Simulation summary

Task: estimate the DFT-HSE06 result for a Si dopant on an O site in cuprite Cu2O (remark: spin-orbit coupling matters here, and is left out).
Answer: transition level above valence band (+1/0) 0.61 eV, transition level below conduction band (+1/0) 1.42 eV, transition level above valence band (0/-1) 0.93 eV, transition level below conduction band (0/-1) 1.10 eV, transition level above valence band (-1/-2) 1.56 eV and transition level below conduction band (-1/-2) 0.48 eV

Task: estimate the r2SCAN+rVV10 result for the reaction [C4H10O3P]* + Mo(PhEt)2 → [C4H10O3P]Mo(PhEt)* + PhEt (Mo(PhEt)2 = bis(ethylbenzene)molybdenum) at a full inhibitor layer of butylphosphonic acid (bound by BuPO3H2 → PC4H10O3* + ½ H2; 5.6 per nm²), less one molecule per cell, on clean TiN(100) surface (A = 1.78 nm² per cell) (remark: not checked against measurements; from a constrained structure, not a true saddle; its electronic state is in doubt).
Answer: transition-state energy (relative to the separated reactants) 4.91 eV and activation barrier (from the adsorbed state) 5.49 eV

Task: estimate the transition-state theory on r2SCAN+rVV10 result for the reaction SiH3CH3(g) → SiH2CH3* + H* (dissociative adsorption) at the two atoms of one dimer (bare Si and bare Si) on clean Si0.75Ge0.25(001)-(2×1) with a_in-plane = a_Si (ε = −1.0%) (A = 2.36 nm² per surface cell) (remark: this method missed its lab check on barriers; one random arrangement of the alloy).
Answer: log10 of the rate of crossing the barrier in s⁻¹ (from the gas at 1 Torr, per free site, 400 °C) 3.4, log10 of the rate of crossing the barrier in s⁻¹ (from the gas at 1 Torr, per free site, 600 °C) 3.1, log10 of the rate of crossing the barrier in s⁻¹ (from the gas at 1 Torr, per free site, 800 °C) 2.9, log10 of the rate of crossing the barrier in s⁻¹ (from the gas at 1 Torr, per free site, 1000 °C) 2.9, log10 of the rate constant of crossing the barrier in s⁻¹ (from the adsorbed state, 400 °C) 9.5 and log10 of the rate constant of crossing the barrier in s⁻¹ (from the adsorbed state, 600 °C) 10.2

Task: estimate the r2SCAN on r2SCAN+rVV10 geometries result for fluorinated wurtzite ZnO(0001), with 5.6 bridging F per nm² (remark: the slab has an unscreened polarization field).
Answer: electronic dielectric constant (in the middle of a thin slab, along its normal) 4.5

Task: estimate the LAK result for Ti3B4 in Immm (r2SCAN structure, axes a < b < c).
Answer: ballistic conductance per area (across the (001) plane) 0.394 ×10¹⁵ S/m², ballistic conductance per area (across the (100) plane) 0.716 ×10¹⁵ S/m², ballistic conductance per area (across the (010) plane) 0.414 ×10¹⁵ S/m², ballistic conductance per area (across the (110) plane) 0.610 ×10¹⁵ S/m², ballistic conductance per area (across the (101) plane) 0.705 ×10¹⁵ S/m² and ballistic conductance per area (across the (011) plane) 0.417 ×10¹⁵ S/m²

Q: What does PBE0-D3(BJ) give for the gas-phase reaction Pb(NEtMe)2 → Pb(NHMe)(NEtMe) + C2H4 (remark: not checked against measurements)?
A: The activation enthalpy at 298 K (one step) is 238.5 kJ/mol and the activation entropy at 298 K and 1 bar (one step) is 0 J/(mol K).

Q: What does r2SCAN ΔSCF give for an O atom (neighbours Ga at 1.90 Å (which has 3 O), Zn at 1.97 Å (4 O), In at 2.14 Å (5 O); 1.94 Å from the defect) at an O vacancy holding one H (charge -1; as H on metal; the missing O was bonded to 3 Ga; nearest metals Ga at 1.9 Å, Ga at 2.4 Å, Ga at 2.5 Å, Ga at 2.7 Å and Zn at 3.4 Å) in amorphous InGaZnO4 quenched at 3 K/ps (remark: not checked against measurements; a learned potential made the glass; it may ionize in a larger cell; metals trap two of the electrons, and in HSE06 such forms are almost never as stable as charge +1; without the cell's charged background, about 0.2 eV higher per unit of positive charge)?
A: The core-level O 1s binding-energy shift (relative to its element's mean in the defect-free film) is -0.82 eV.

Q: What does B3LYP-D4/C-PCM with no outer waters give for the aqueous [Sc(H2O)7]³⁺ ion (capped octahedral, singlet)?
A: The shortest bond length from Sc to water is 2.160 Å and the longest bond length from Sc to water is 2.212 Å.

Q: What does ωB97M-V//r2SCAN+rVV10 give for the ligand transfer F* + Al(CH3)3 → CH3* + AlF(CH3)2, which hands CH3 to a top Hf atom (originally bonded to 6 F) on (100) HfF4 (surface area of 1.52 nm² per cell) (remark: r2SCAN+rVV10 missed its lab check on barriers; a higher saddle may lie on the way)?
A: The activation barrier (from the adsorbed state) is 0.11 eV, the transition-state energy (relative to the separated reactants) is -1.35 eV, the reverse barrier (from the adsorbed products) is 0.43 eV and the overall barrier (largest rise from any state to a later one, desorption included) is 1.92 eV.

Q: What does PBE0-D3(BJ)//ωB97X-D3(BJ) give for the reactant complex of the gas-phase protolysis BCl3 + H2O2 → BCl2OOH + HCl (singlet) (remark: not checked against measurements)?
A: The enthalpy at 298 K relative to the separated reactants is -30.5 kJ/mol.

Q: What does LAK on r2SCAN geometries give for an O atom (bonded to 2 Ga and 1 Zn; 3.03 Å from the defect) at interstitial H (charge +1; as a hydroxyl; nearest metals Ga at 2.4 Å, Ga at 2.6 Å, In at 2.6 Å, Ga at 2.8 Å and Ga at 2.9 Å) in amorphous In-Ga-Zn oxide (In:Ga:Zn = 1:4:1) (remark: such values missed their lab check; a learned potential made the glass; includes a lasting rearrangement of the glass; the sign means little, as η is near 1)?
A: The quadrupole coupling C_Q of ¹⁷O is 4.09 MHz.

Task: estimate the B2GP-PLYP-D3(BJ)//ωB97X-D3(BJ) result for the gas-phase dissociative ionization e⁻ + GeHMe2 → GeMe2 + H⁺ + 2 e⁻ (remark: not checked against measurements; a structure keeps a stray imaginary mode).
Answer: thermochemical threshold energy at 0 K 15.83 eV

Q: What does optB88-vdW//rev-vdW-DF2 give for the H-transfer step from adsorbed CH2C(CH)OH to the Ni(111) surface, CH2C(CH)OH* → CHC(CH)OH* + H* (remark: not checked against measurements)?
A: The reaction energy (each species adsorbed separately) is -0.13 eV.

Q: What does PBEsol ΔSCF on r2SCAN+rVV10 geometries give for a surface Ru atom (bonded to 9 Ru, and to Ru of the adsorbate; level with the adsorbate-free surface's top heavy atom; one of 2 alike) beside reacted RuCp2 (split into C10H9Ru (on Ru) and H (on Ru)) on pristine Ru(0001) (adsorption density 0.99 nm⁻²) (remark: its lab check passed, but had no case like this; other products may be lower)?
A: The core-level Ru 3d5/2 binding energy (from the Fermi level, calibrated to one measured line) is 279.72 eV and the core-level Ru 3d5/2 binding-energy shift (relative to the substrate's own line) is -0.27 eV.

Task: estimate the r2SCAN-D4//ωB97X-D3(BJ) result for dissociative electron capture by gaseous InCl(NH2)2 to form the InCl(NH2)⁻ anion and neutral NH2 (remark: not checked against measurements).
Answer: thermochemical threshold energy at 0 K 0.28 eV

Q: What does PBE0-D4//rev-vdW-DF2 give for solid Ga(hmds)(C7H13N)H2 (C7H13N has SMILES C1CN2CCC1CC2) (molecular crystal, sp. gr. P21/c, Z(primitive) = 4) (remark: the same calculation in rev-vdW-DF2 missed its lab check on differences between like compounds)?
A: The static sublimation energy (no vibrations) is 115.2 kJ/mol, the sublimation enthalpy at 298 K (estimated as the static energy minus 2RT) is 110.3 kJ/mol and the D4 dispersion part of the static sublimation energy is 122.7 kJ/mol.

Q: What does transition-state theory on PBE0-D3(BJ) give for the gas-phase reaction ZrCp2Cl2 + H2O → ZrCp2Cl(OH) + HCl (remark: not checked against measurements; the saddle lies below the separated products; the barrier from the reactants' complex may be much higher)?
A: The log10 of the rate per molecule in s⁻¹ under 100 Pa of the co-reactant (200 °C) is -0.7, the log10 of the rate per molecule in s⁻¹ under 100 Pa of the co-reactant (300 °C) is -0.3 and the log10 of the rate per molecule in s⁻¹ under 100 Pa of the co-reactant (400 °C) is 0.1.

Task: estimate the RPBE//r2SCAN+rVV10 result for the reaction Ca(acac)2* → Ca vacancy + Ca(acac)2(g) at a top Ca atom (originally bonded to 7 F) on (111) CaF2 (surface area of 1.52 nm² per cell) (remark: not checked against measurements; crowded by its periodic images).
Answer: desorption energy of the etch product 1.49 eV

Task: estimate the r2SCAN-D4//ωB97X-D3(BJ) result for the gas-phase dissociative electron attachment e⁻ + GaMe2(GeH3) → GaMe2⁻ + GeH3 (remark: not checked against measurements).
Answer: thermochemical threshold energy at 0 K 1.89 eV

Task: estimate the r2SCAN+rVV10 result for a coherent epitaxial Au film on Ti(0001) (1 ML film) (remark: the slab's magnetism may be an artefact).
Answer: work function 4.05 eV, shortest distance from the first layer to substrate Ti 2.75 Å, magnitude of the top layer's Hirshfeld spin moment per atom 0.00 μB and top layer's d-band centre relative to the Fermi level -4.51 eV

Q: What does HSE06 on r2SCAN+rVV10 geometries give for Sc/Nb co-substituted Pca2₁ HfO2 (Sc on 12.5% of cation sites, Nb on 12.5% of cation sites) (unstressed, disorder represented by a single Hf24Sc4Nb4O64 quasirandom cell) (remark: not checked against measurements)?
A: The theoretical band gap (counting any defect levels) is 4.53 eV.

Task: estimate the DD-PBE0 on HSE06 geometries result for N on O's site next to interstitial H in α-quartz SiO2 in P3221 (charge +1, spin 1/2, about C1 symmetry, nucleus: Si with 3 O at 1.58 to 1.59 Å and 1 N at 1.80 Å, 1.8 Å from the atom with the most spin, mean of 2 alike).
Answer: net spin on the atom (in its Voronoi cell) -0.005 electrons

Task: estimate the HSE06 on r2SCAN geometries result for an H on metal at an O vacancy holding one H (charge -1; with two electrons trapped on metals) in Ga2O3 (amorphous) (remark: such values missed their lab check, which had only other elements; a learned potential made the glass; some sites include a lasting rearrangement of the glass; most sites are probably less stable than at charge +1).
Answer: size of the quadrupole coupling C_Q of ²H (mean over 12 sites) 0.079 MHz, size of the quadrupole coupling C_Q of ²H (lowest of 12 sites) 0.060 MHz, size of the quadrupole coupling C_Q of ²H (highest of 12 sites) 0.103 MHz, scatter (1σ) of the size of the quadrupole coupling C_Q of ²H (over 12 sites) 0.013 MHz, size of the quadrupole coupling C_Q of ²H (mean over the 4 sites where it's bonded to 1 Ga) 0.081 MHz and size of the quadrupole coupling C_Q of ²H (mean over the 8 sites where it's bonded to 2 Ga) 0.078 MHz

Q: What does rev-vdW-DF2 give for the reaction cyclo[C(CH)CCHCHCH]* → cyclo[CCCHCHCH]* + CH* on Al/Sc-terminated Al3Sc(111)?
A: The C-C distance in the transition state (breaking bond) is 2.22 Å, the magnitude of the transition state's imaginary frequency (rigid slab) is 364 cm-1, the net Bader charge on the adsorbate in the transition state is -3.26 e and the zero-point correction to the forward barrier is -0.06 eV.